Simulation summary

DFT (r2SCAN) run on SrCa3Lu8O16 [Pmn21] finished: energy of formation = -3.6 eV per atom
DFT (PBEsol) run on Zr3TaN4 [Pm-3m] finished: energy of formation = -1.7 eV per atom
hybrid DFT (HSE06) run on Pb15Zr16O45(TeO3) [P1] finished: energy of formation = -2.5 eV per atom
r2SCAN+rVV10 run on Mn3Pd2 [Cmcm] finished: energy of formation = -0.4 eV per atom
DFT (r2SCAN) run on NaZr6N3S6 [P-31m] finished: energy of formation = -1.8 eV per atom
r2SCAN+D4 run on Ge2Sb4Te3 [P-3m1] finished: energy of formation = 0.0 eV per atom
DFT (r2SCAN) run on Lu5Y6AgO18 [Cm] finished: energy of formation = -3.5 eV per atom
r2SCAN+rVV10 run on Nb6Sb3Te11 [R3m] finished: energy of formation = -0.5 eV per atom
DFT (r2SCAN) run on Ni3Ru2Al6 [I4/mmm] finished: energy of formation = -0.7 eV per atom
DFT (r2SCAN) run on Co3Ir [P2/m] finished: energy of formation = 0.0 eV per atom
DFT (r2SCAN) run on ScZr5O6 [P-6] finished: energy of formation = -3.0 eV per atom
r2SCAN+rVV10 run on BaSr2Ge4Se [I4/mcm] finished: energy of formation = -1.0 eV per atom
DFT (r2SCAN) run on BaGa4O7 [C2/c] finished: energy of formation = -2.3 eV per atom
DFT (r2SCAN) run on FeCoB [P4/mbm] finished: energy of formation = -0.2 eV per atom
DFT (r2SCAN) run on Si6O5(PO4)5 [P1] finished: energy of formation = -2.6 eV per atom
r2SCAN+rVV10 run on IrOsSbTeS2 [Pca21] finished: energy of formation = -0.4 eV per atom